DFT results

[PBEsol ΔSCF on r2SCAN+rVV10 geometries] hydroxylated wurtzite ZnO(0001) with a bridging OH density of 5.6 × 10¹⁴ cm⁻², surface Zn atom (bonded to 3 O; 1.4 Å below the adsorbate-free surface's top heavy atom) beside reacted SiH3(NiPr2) (split into C6H16NSi (on O) and H (on Zn)), coverage 0.92 per nm² (remark: its lab check passed, but had no case like this; the slab has an unscreened polarization field; the slab's own field lowers the top's lines by roughly 0.2 eV against the substrate's; other products may be lower): Zn 2p3/2 binding energy shift relative to the substrate peak = 0.78 eV
[rev-vdW-DF2] SiH2CH3 on Si-terminated TaSi2(10-12) with 6.5 I atoms per nm² preadsorbed, 1.53 nm² cell (remark: this method missed its lab check on clean surfaces; an adsorbed state may be short-lived; the search may have missed a lower arrangement of the layer): formation energy taking CH4(g), SiH4(g) and H2(g) as reference states = 0.56 eV, ΔE_ads relative to the clean surface (positive = weaker adsorption) = 1.39 eV
[transition-state theory on RPBE//r2SCAN+rVV10] hydroxylated α-cristobalite SiO2(101) (single silanols, 4.9 OH/nm²), reaction O-B(OMe)2* + H2O → O-B(OH)(OMe)* + MeOH (co-reactant's ligand exchange; following O-H* + B(OMe)3 → O-B(OMe)2* + MeOH; the grafted B is bonded to one O of the surface), 1.63 nm² cell (remark: r2SCAN+rVV10 missed its lab check on barriers; a higher saddle may lie on the way): log10 surface reaction rate constant (s⁻¹, from the adsorbed state, 300 °C) = 4.1, log10 surface reaction rate constant (s⁻¹, from the adsorbed state, 400 °C) = 5.2
[rev-vdW-DF2] reaction Ir(EtCp)(cod)* → Ir(cyclo[C(CHCH3)CHCHCHCH])(cod)* + H* on Ir(211) precovered with 5.5 H per nm², 1.82 nm² cell, cod: 1,5-cyclooctadiene (remark: this method missed its lab check on clean surfaces' barriers; the clean surface was searched harder than the layer): difference in gas-referenced transition-state energy between the covered and clean surfaces (covered − clean) = 1.33 eV
[hybrid DFT (HSE06)] zinc-blende GaAs in #216, gallium-site molybdenum, net spin 2 μB at charge +1 and 1 μB at charge 0 (remark: the spin is unsure; such barriers missed their lab check, and real ones can be far lower): classical electron-capture energy barrier from the crossing of the configuration-coordinate curves, initial charge +1 = 0.76 eV, Marcus-theory energy barrier to electron capture, initial charge +1 = 0.81 eV, classical thermal barrier for hole capture from the 1D configuration-coordinate model, starting charge state 0 = 2.09 eV, Marcus barrier height for hole trapping at the defect with charge 0 = 1.80 eV
[DD-PBE0 on HSE06 geometries] wurtzite AlN, defect pair of aluminum-site lithium and aluminum-site gallium, charge +1, spin 3/2, about Cs symmetry, nucleus: Al with 4 N at 1.87 to 1.89 Å, 1.89 Å from the atom with the most spin, mean of 2 alike (remark: the isotropic part lacks core polarization): isotropic ²⁷Al HFCC = -8.70 MHz, b(²⁷Al) = (A∥ − A_iso)/2 = 0.39 MHz
[rev-vdW-DF2//r2SCAN+rVV10] m-HfO2(-111), clean surface, ligand transfer O* + BBr3 → O-BBr2* + Br*, which hands Br to a top Hf atom (originally bonded to 6 O), 1.31 nm² cell (remark: not checked against measurements; a higher saddle may lie on the way): activation energy from the adsorbed state = 0.28 eV
[ωB97M-V/SMD//B3LYP-D4 with no outer waters] aqueous conversion of [SnI(H2O)5]⁺ (pentagonal pyramidal, singlet) to [SnI(H2O)3]⁺ (seesaw, singlet), balanced by liquid water (remark: not checked against measurements; a structure keeps a stray imaginary mode): standard ΔG at 25 °C = -18.1 kJ/mol